PBEsol run on SrCdGe2As4 (P1) finished: formation enthalpy = -0.25 eV atom⁻¹
r2SCAN run on tetragonal Fe2Hf3Ni (No. 139), I4/mmm order with 67% unlike pairs finished: formation enthalpy = -0.18 eV atom⁻¹
LDA run on LaYNi4Ga2 (P-6m2) finished: formation enthalpy = -0.56 eV atom⁻¹
PET-OMAD-S (machine-learned potential) run on monoclinic CsRb3Sn2Zn2 (No. 6) finished: formation enthalpy = -0.15 eV atom⁻¹